DFT results

| formula | space group | case | functional | computed VBM–CBM gap [eV] |
|---|---|---|---|---|
| monoclinic MgHgTeSe | Cm | - | B1WC | 1.33 |
| cubic Cs2LiAlCl6 | Fm-3m | in the unit cell of Cs2LiScCl6 | GW (G₀W₀@HSE06) | 7.00 |